Calculated properties

r²SCAN run on added Rh atom in a-TiO₂, q = +3, ensemble mean over amorphous models, lowest-energy site in each (remark: a learned potential made the glass) finished: Bader charge of Rh = 1.40 e, net spin moment = 0.0 μB